Computed values

* NaZrRuH6 (F-43m): DFT (r2SCAN) net magnetization 0.09 Bohr magnetons per atom
* LaRuH4 (Cmcm): r²SCAN+rVV10 net magnetization 0.00 Bohr magnetons per atom
* delafossite AgAlO2 (R-3m): DFT (r2SCAN) net magnetization 0.00 Bohr magnetons per atom
* lithium holmium copper chloride (LiHoCu2Cl6) (Pmn2_1): DFT (r2SCAN) (remark: 4f moments left out) net magnetization 0.00 Bohr magnetons per atom
* thorium cobalt silicide (ThCoSi) (I4_1md): DFT (r2SCAN) net magnetization 0.25 Bohr magnetons per atom
* DySBr (Pmmn): r²SCAN+D4 (remark: 4f moments left out) net magnetization 0.00 Bohr magnetons per atom
* Cs4BaI6 (I4/mmm): r²SCAN+rVV10 net magnetization 0.00 Bohr magnetons per atom
* Ni2CoTeO6 (R3): r²SCAN+U net magnetization 0.00 Bohr magnetons per atom
* Ti3Tc3BP2 (P-62m): DFT (r2SCAN) net magnetization 0.00 Bohr magnetons per atom
* mercury iodide (HgI2) (Pnma): HSE06+D3 net magnetization 0.00 Bohr magnetons per atom
* SiAsCl (Pmn2_1): rev-vdW-DF2 net magnetization 0.00 Bohr magnetons per atom
* cesium vanadium tungsten oxide (CsVWO6) (Cm): DFT (r2SCAN) net magnetization 0.00 Bohr magnetons per atom
* holmium titanium tantalum oxide (Ho9Ti6TaO28) (P1): DFT (r2SCAN) (remark: 4f moments left out) net magnetization 0.00 Bohr magnetons per atom
* thallium copper selenide (TlCuSe) (P4/nmm): hybrid DFT (HSE06) net magnetization 0.00 Bohr magnetons per atom
* strontium tin germanide (SrSnGe) (P3m1): DFT-PBEsol net magnetization 0.00 Bohr magnetons per atom
* lithium calcium lanthanum chloride (LiCaLaCl6) (P3): r²SCAN+rVV10 net magnetization 0.00 Bohr magnetons per atom
* ZrSn2SeS5 (P3m1): r²SCAN+rVV10 net magnetization 0.00 Bohr magnetons per atom
* SrMg2Pd3 (P6/mmm): DFT (r2SCAN) net magnetization 0.00 Bohr magnetons per atom
* Ba2TbSbO6 (Fm-3m): DFT (r2SCAN) (remark: 4f moments left out) net magnetization 0.00 Bohr magnetons per atom
* calcium titanium oxide (CaTi2O4) (Cmcm): DFT (r2SCAN) net magnetization 0.00 Bohr magnetons per atom
* cesium palladium selenide (Cs2Pd3Se4) (Fmmm): r²SCAN+rVV10 net magnetization 0.00 Bohr magnetons per atom
* ruthenium osmium boride (RuOsB2) (P-3m1): DFT (r2SCAN) net magnetization 0.00 Bohr magnetons per atom
* Zr2SiAsSe2 (P-4m2): r²SCAN+rVV10 net magnetization 0.00 Bohr magnetons per atom
* Pd4H3 (Pm-3m): DFT (r2SCAN) net magnetization 0.00 Bohr magnetons per atom